DFT results

| Crystal | Case | Functional | Remark | Size of the quadrupole coupling C_Q of ²H (mean over the 5 sites where it's bonded to 1 In and 1 Ga) [MHz] |
|---|---|---|---|---|
| amorphous InGaZnO₄ with a low mass density of 5.53 g cm⁻³ | H on metal at an O vacancy holding one H (charge -1; with two electrons trapped on metals) | HSE06 on r2SCAN geometries | such values missed their lab check, which had only other elements; a learned potential made the glass; some sites may ionize in a larger cell; some sites aren't minima in HSE06; some sites include a lasting rearrangement of the glass; most sites are probably less stable than at charge +1 | 0.070 |